{"compound": "(111) surface of iridium with 25% of its fcc hollows occupied by oxygen in a 2×2 superstructure", "system": "F atom (bonded to N; one of 3 alike) of intact adsorbed NF3, coverage 0.98 per nm²", "method": "r2SCAN ΔSCF on r2SCAN+rVV10 geometries", "remark": "not checked against measurements; at best metastable, as a reacted form is lower", "F 1s BE shift (after adding the work function of the surface without adsorbates, reference: F attached to N in NF3 vapor) [eV]": -3.20, "F 1s CLS in the initial-state approximation, relative to F bonded to N in gas-phase NF3, after addition of the adsorbate-free slab's work function [eV]": 0.94, "screening term in ΔEB(F 1s) relative to N-bound F in NF3(g), with the adsorbate-free work function φ added to the Fermi-referenced EB [eV]": -4.14}
{"compound": "interstitial H at the coincidence interface of tetragonal MoSi2(110) with Ti(0001)", "system": "one solute atom per 0.71 nm², matched at 4:9 surface cells, rotated by 0.1°, Ti strained by 2.8% and 2.5%", "method": "RPBE", "remark": "the same calculation in r2SCAN missed its lab check; an idealized interface, with no sites tried inside the Ti; the conductor would break within itself first", "change in Griffith work of interfacial separation per solute atom (Rice-Wang, negative if embrittling), solute on the titanium fracture surface [eV]": -0.57}
{"compound": "gas-phase reaction WOBr3 → WOBr2 + Br", "method": "a collision-limit estimate on ωB97M(2)//PBE0-D3(BJ) with Lindemann falloff", "remark": "not checked against measurements; a ground state's spin is unsure", "log10(k_max / s⁻¹) at 300 °C in 100 Pa N2, with k_max an upper bound on the rate constant": -12.5}
{"compound": "amorphous In-Ga-Zn oxide (In:Ga:Zn = 4:1:1)", "system": "In atom (bonded to 6 O at 2.07 to 2.49 Å), defect-free, quenched sample 4", "method": "HSE06 on r2SCAN geometries", "remark": "such values missed their lab check, which had only other elements; a learned potential made the glass", "¹¹⁵In C_Q [MHz]": 229}
{"compound": "Σ9 (111)/(-1-15)[1-10] asymmetric tilt grain boundary in rock-salt HfN", "method": "r2SCAN + Landauer transport", "remark": "this method missed its lab check on pure metals' clean boundaries; a lower structure may exist; may not be converged", "RA product [fΩ m²]": 1.85, "mean electron reflection probability for incidence from the (111) grain [%]": 69.1, "mean electron reflection probability for incidence from the (-1-15) grain [%]": 66.6, "specific Landauer conductance (per unit area) [×10¹⁵ S/m²]": 0.3666}
{"compound": "Ti at the coincidence interface of Ru(0001) with Al-terminated α-Al2O3(0001)", "system": "one solute atom per 0.76 nm², matched at 3:1 surface cells, rotated by 30°, Al2O3 strained by -1.6% and -1.6%", "method": "RPBE", "remark": "the same calculation in r2SCAN missed its lab check; an idealized interface, with no sites tried inside the Al2O3; the cell's two interfaces act on each other across the thin layer", "change in Griffith work of interfacial separation per solute atom (Rice-Wang, negative if embrittling), solute on the ruthenium fracture surface [eV]": 0.22}
{"compound": "Ga-doped wurtzite Al0.75Sc0.25N with Ga on 50% of cation sites", "system": "stress-free, one quasi-random Ga24Sc12Al12N48 cell, uniform polarization reversal through the layered hexagonal structure", "method": "HSE06 on r2SCAN+rVV10 geometries", "remark": "not checked against measurements", "polarization switching barrier [meV per formula unit]": 240.1}
{"compound": "single Ni atom on free-standing graphene with a mono-H-terminated divacancy (4 rim atoms, one H each)", "method": "r2SCAN+rVV10", "remark": "not checked against measurements; a trap on the path costs more to leave; leaving the opening costs more", "energy barrier for passing through the monolayer from the landing site [eV]": 0.32}
{"compound": "ZrO2:Zn (Pca2₁, 9.38% cation-site substitution, 4.69% of O sites vacant for charge balance)", "system": "stress-free, one quasi-random Zr29Zn3O61 cell", "method": "r2SCAN+rVV10", "V/N_cation [Å^3]": 33.81, "mean polar displacement of the anions from their fluorite sites [Å]": 0.208}
{"compound": "dried a-SiO2 with strained, exposed Si atoms and 1.4 free OH groups per nm²", "system": "O atom (bonded to C, and to Si of the surface) of intact adsorbed MeCHO, coverage 0.69 per nm²", "method": "HSE06 ΔSCF on r2SCAN+rVV10 geometries", "remark": "not checked against measurements; one small patch, and a learned potential made the glass; the surface is metastable, as it has a lower form; at best metastable, as a reacted form is lower; less sure, as electrons probably drifted into a level that the hole pulls down", "core-level O 1s binding-energy shift (relative to O bonded to C in gaseous MeCHO) [eV]": 2.28}
{"compound": "Pt substituting for one Ni atom at a depth of 1.4 Å in Al-terminated NiAl(100)", "method": "rev-vdW-DF2", "remark": "this method missed its lab check on pure metals; the clean slab may be magnetic", "Pt-for-Ni substitutional energy E_subst (reference states: pure solid Pt, pure ferromagnetic solid Ni) [eV]": -0.61}
{"compound": "amorphous Al2O3 film surface with an areal OH density of 7.2/nm²", "system": "reaction O-H* + B2H6 → O-B2H5* + H2, 1.11 nm² cell", "method": "ωB97M-V//r2SCAN+rVV10", "remark": "not checked against measurements; one patch of a glass that a learned potential made; other bonds change too; the slab has a lower form", "final-state energy with products adsorbed, relative to reactants at infinite separation [eV]": -0.71, "reaction energy from the separated reactants to the separated products [eV]": -0.58, "E_des of the gaseous product [eV]": 0.13}
{"compound": "gas-phase dissociative electron attachment e⁻ + MoCp2(NH2)2 → MoCp2(NH2) + NH2⁻", "method": "B2GP-PLYP-D3(BJ)//ωB97X-D3(BJ)", "remark": "not checked against measurements", "thermochemical threshold Eth(0 K) [eV]": 1.51}
{"compound": "the reaction Al(C2H5)3* → Al(C2H5)2* + C2H5* on Al-terminated θ-CuAl2(001) precovered with 4.1 C2H5 per nm²", "system": "1.46 nm² cell", "method": "harmonic transition-state theory on r2SCAN+rVV10//rev-vdW-DF2", "remark": "the same calculation in rev-vdW-DF2 missed its lab check on clean surfaces' barriers; the layer rearranges into a higher form than its reference, and a lower one may exist; getting through the layer probably has a higher barrier; may be too fast, as any rise to the separated fragments isn't counted", "common logarithm of the reaction probability per surface collision from the gas phase at 300 °C, layer blocking not included": -5.1}
{"compound": "the gas-phase dissociative ionization e⁻ + TaH2 → TaH + H⁺ + 2 e⁻", "method": "B2GP-PLYP-D3(BJ)//ωB97X-D3(BJ)", "remark": "not checked against measurements; a ground state's spin is unsure", "thermochemical threshold Eth(0 K) [eV]": 16.27}
{"compound": "clean tungsten (110) surface", "system": "reaction [C5H14NSi]* + AlMe3 → Me* + [C5H14NSi]AlMe2* (AlMe3 = trimethylaluminium) at a full inhibitor layer of (dimethylamino)trimethylsilane (bound by SiMe3(NMe2) → SiC5H14N* + ½ H2; 2.0 per nm²), 1.48 nm² cell", "method": "optB88-vdW//r2SCAN+rVV10", "remark": "not checked against measurements; from a constrained structure, not a true saddle", "ETS relative to the separated reactants [eV]": -0.45, "activation barrier relative to the adsorbed state [eV]": 0.12}